Q: What does DFT-LDA give for phenacite-type Ge$_3$N$_4$ (remark: doubtful: it includes the strain energy of another functional's geometry)?
A: The E$_{form}$ is -0.3 eV/atom.
Experimentally, Ge3N4 (phase not stated) has a formation enthalpy of -15.7 kcal/mol, or -0.0973 eV/atom (298 K).

Q: What does DFT-LDA give for a sheet of MoSTe [P63mc] (1 layer) (remark: doubtful: it includes the strain energy of another functional's geometry)?
A: The E$_{form}$ is -0.6 eV/atom.

Q: What does MACE-MPA-0 (machine-learned potential) give for tetragonal ThCo$_2$As$_2$ [P4/nmm]?
A: The E$_{form}$ is -0.8 eV/atom.

Q: What does GGA-PBE give for trigonal Cr$_2$NCl [P3m1] (remark: doubtful: it includes the strain energy of another functional's geometry)?
A: The E$_{form}$ is -0.3 eV/atom.

Q: What does PBE+D3 give for rhombohedral GaAlP$_2$ [R3m] (remark: doubtful: it includes the strain energy of another functional's geometry)?
A: The E$_{form}$ is -0.6 eV/atom.

Task: estimate the r²SCAN result for a sheet of La$_2$O$_2$Bi$_2$SeS$_3$ (remark: doubtful: it includes the strain energy of another functional's geometry).
Answer: E$_{form}$ -1.9 eV/atom

Task: estimate the GGA-PBE result for TiTaAlC [P63mc].
Answer: E$_{form}$ -0.7 eV/atom

Q: What does r²SCAN give for trigonal Ta$_2$TeSe$_2$S [P3m1] (remark: doubtful: it includes the strain energy of another functional's geometry)?
A: The E$_{form}$ is -0.8 eV/atom.

Q: What does DFT-LDA give for a sheet of rhombohedral GaS [R$\bar{3}$m] (1 monolayer) (remark: doubtful: it includes the strain energy of another functional's geometry)?
A: The E$_{form}$ is -0.7 eV/atom.

Task: estimate the GGA-PBE result for trigonal Hf$_2$ZrC$_3$ [P$\bar{3}$m1].
Answer: E$_{form}$ -1.0 eV/atom

Q: What does SevenNet-0 (machine-learned potential) give for hexagonal Hf$_3$Ta$_2$WN$_6$ [P$\bar{6}$]?
A: The E$_{form}$ is -1.1 eV/atom.

Q: What does rev-vdW-DF2 give for a sheet of monoclinic TaTi$_2$Se$_6$ [C2/m] (1 monolayer) (remark: doubtful: it includes the strain energy of another functional's geometry)?
A: The E$_{form}$ is -1.0 eV/atom.

Q: What does GGA-PBE give for ZrTi2N3 [Immm]?
A: The E$_{form}$ is -1.7 eV/atom.

Task: estimate the DFT-LDA result for orthorhombic Y$_2$ScAl$_2$In$_3$N$_8$ [Cmm2] (remark: doubtful: it includes the strain energy of another functional's geometry).
Answer: E$_{form}$ -1.1 eV/atom

Q: What does PBE+D3(BJ) give for ZrTiCl8 [P2]?
A: The E$_{form}$ is -1.8 eV/atom.

Task: estimate the TPSS result for tetragonal SnSiO$_4$ [I4$_1$md] (remark: doubtful: it includes the strain energy of another functional's geometry).
Answer: E$_{form}$ -2.1 eV/atom